Calculated properties

r2SCAN, of the electrons alone, at long wavelengths run on claudetite II (diarsenic trioxide) finished: refraction index = 1.890, birefringence δ = 0.124 [expt.: refractive index 1.92 (claudetite), size of the birefringence 0.14 (claudetite, greatest minus least index)]
r2SCAN, of the electrons alone, at long wavelengths run on MgSi2O5 (space group Pbcn) finished: refraction index = 1.580, birefringence δ = 0.014
HSE06, on the structure from r2SCAN, of the electrons alone, at long wavelengths run on Gd2MgHfO6 (space group P2_1/c) finished: refraction index = 1.996, birefringence δ = 0.051
r2SCAN, of the electrons alone, at long wavelengths run on SrBe4SnO7 (space group P6_3mc) finished: refraction index = 1.831, birefringence δ = 0.002